Computed values

crystal; symmetry; theory; result
Y3O; R-3c, no. 167; DFT-HSE06; density of states within about 0.2 eV of the Fermi energy 0.816 states/eV per atom
ZrPbTe; P4/nmm, no. 129; DFT-PBEsol; "c33 174.9 GPa; c44 43.28 GPa; Voigt-Reuss-Hill Poisson ratio ν_VRH 0.267; polycrystalline P-wave velocity 3.957 km/s; vt (polycrystal) 2.232 km/s; Debye temperature ΘD from the average sound velocity 252.8 K"